Q: What does r²SCAN+rVV10 on r²SCAN geometries give for the recoil ejection of NH3 from the surface of reconstructed amorphous Si3N4 with NH2 and NH, plus 3.4 HCl per nm² (kick along the outward normal to the group NH3 as a whole, which has 1 N-Si bond to the surface and whose N lies 2.00 Å below the highest atom, 1.16 nm² cell at 0 K) (remark: not checked against measurements; a learned potential made the glass)?
A: The unrelaxed removal energy of neutral NH3 (all atoms fixed) is 3.77 eV.